Task: estimate the r2SCAN result for Zr4NiPt3Ge4 in Pm (+3% uniaxial strain along [010], other dimensions held).
Answer: density of states within about 0.4 eV of the Fermi level 0.326 states/eV per atom, energy relative to the unstrained cell 11.85 meV/atom and uniaxial stress, positive in tension 7.517 GPa

Task: estimate the BLYP result for Hf4BC3 in Pm-3m (+1.6% uniaxial strain along [111]).
Answer: computed band gap 0.0 eV